Calculated properties

RbMgH$_2$F (P4/mmm); r²SCAN; volume 13.6 Å³ per atom
SrHgAl (Imm2); r²SCAN; volume 26.2 Å³ per atom
BaNiSn (C2/m); r2SCAN+rVV10; volume 27.3 Å³ per atom
Cs$_2$LiMo$_3$F$_{12}$ (R-3m); r2SCAN+U; volume 17.1 Å³ per atom